[rev-vdW-DF2] Ru(Me-amd)2(CO)2 adsorbed on Al-terminated RuAl(100) precovered with 13.6 H per nm², 1.61 nm² cell, Me-amd: N,N'-dimethylacetamidinate: shortest bond from adsorbate Ru to surface Al = 2.93 Å, shortest bond from adsorbate N to surface Al = 1.96 Å, shortest bond from adsorbate C to surface Al = 2.04 Å, shortest bond from adsorbate O to surface Al = 1.98 Å, longest Ru-N bond length within the adsorbate = 2.11 Å, longest C-N bond length within the adsorbate = 1.47 Å